Calculated properties

According to harmonic transition-state theory on rev-vdW-DF2, MoO(CH3)* → MoO* + CH3* on Mo(110) (remark: this method missed its lab check on barriers) has a log10 of the forward rate constant in s⁻¹ (200 °C) of 9.0, a log10 of the forward rate constant in s⁻¹ (300 °C) of 9.7, a log10 of the forward rate constant in s⁻¹ (400 °C) of 10.1 and a log10 of the backward rate constant in s⁻¹ (300 °C, per site at unit coverages) of 10.1.

At the harmonic transition-state theory on optB88-vdW//rev-vdW-DF2 level, the H-transfer step CH3OH(ad) + hfac(ad) → CH3O(ad) + hfacH(ad) on the (0001) facet of Ru (Hhfac: hexafluoroacetylacetone (enol), hfac: hexafluoroacetylacetonate) (remark: the same calculation in rev-vdW-DF2 missed its lab check on barriers; a lower minimum lies just before the saddle) shows a log10 of the forward rate constant in s⁻¹ (200 °C, per site at unit coverages) of 12.2, a log10 of the forward rate constant in s⁻¹ (300 °C, per site at unit coverages) of 12.1 and a log10 of the forward rate constant in s⁻¹ (400 °C, per site at unit coverages) of 12.0.

At the harmonic transition-state theory on optB88-vdW//rev-vdW-DF2 level, the reaction CH2C(CH)OH* → CH2C(CH)O* + H* on Rh(111) (remark: the same calculation in rev-vdW-DF2 missed its lab check on barriers) shows a log10 of the forward rate constant in s⁻¹ (200 °C) of 5.2, a log10 of the forward rate constant in s⁻¹ (300 °C) of 6.5, a log10 of the forward rate constant in s⁻¹ (400 °C) of 7.5 and a log10 of the backward rate constant in s⁻¹ (300 °C, per site at unit coverages) of 7.1.

At the harmonic transition-state theory on rev-vdW-DF2 level, the reaction AlH3Cl* → AlH3* + Cl* on Ir(111) (remark: this method missed its lab check on barriers; a bond is so stretched that an adsorbate may be little more than its pieces; the barrier may be far too high, as the path may not begin at the reactant's lowest pose) shows a log10 of the forward rate constant in s⁻¹ (200 °C) of -1.2, a log10 of the forward rate constant in s⁻¹ (300 °C) of 1.2, a log10 of the forward rate constant in s⁻¹ (400 °C) of 2.9 and a log10 of the backward rate constant in s⁻¹ (300 °C, per site at unit coverages) of 10.3.